PBEsol at r²SCAN's lattice gives the Sn–H complex (Sn_In–H_i) in CuAu-I ordered In0.5Ga0.5As in P-4m2, no. 115 (alternating In and Ga (001) layers (actual alloy largely disordered), q = 0, point group Cs) a bond length H-Sn (at the defect, 64-site cell, one k-point) of 1.836 Å.